Calculated properties

amorphous Si3N4 with 4.3 NH2 and 4.3 NH per nm², reaction Ru(tmm)(CO)3 → Ru(tmm)(CO)2* + CO (Ru(tmm)(CO)3 = tricarbonyl(trimethylenemethane)ruthenium) at a full inhibitor layer of butylamine (bound by BuNH2 → C4H11N*; 1.7 per nm²), less one molecule per cell,, 1.16 nm² cell, gas at 10 Pa; transition-state theory on HSE06-D3(BJ)//r2SCAN+rVV10 (remark: not checked against measurements; a lower path may exist; an unconfirmed saddle; its edge-sharing tetrahedra may be unusually reactive; one patch of a glass that a learned potential made; other bonds change too; the slab has a lower form; the top may be a constrained point on the way into the layer; with estimated vibrations); common logarithm of the net per-site reaction rate in s⁻¹ at 150 °C, competition from other reactions ignored: -10.9; common logarithm of the net per-site reaction rate in s⁻¹ at 250 °C, competition from other reactions ignored: -8.9; common logarithm of the net per-site reaction rate in s⁻¹ at 350 °C, competition from other reactions ignored: -7.5
amorphous SiO2 with 4.1 OH per 100 Å² of surface, reaction O-[C6H12BO2]* + MoCl5 → O-MoCl4* + [C6H12BO2]Cl at a full inhibitor layer of pinacolborane (bound by HBpin + H* → BC6H12O2* + H2; 2.8 per nm²), less one molecule per cell,, 1.45 nm² periodic slab, gas held at 10 Pa; transition-state theory on HSE06-D3(BJ)//r2SCAN+rVV10 (remark: not checked against measurements; one patch of a glass that a learned potential made; the slab has a lower form; with estimated vibrations); common logarithm of the net per-site reaction rate in s⁻¹ at 250 °C, competition from other reactions ignored: -11.9; common logarithm of the net per-site reaction rate in s⁻¹ at 400 °C, competition from other reactions ignored: -9.4; common logarithm of the net per-site reaction rate in s⁻¹ at 550 °C, competition from other reactions ignored: -7.8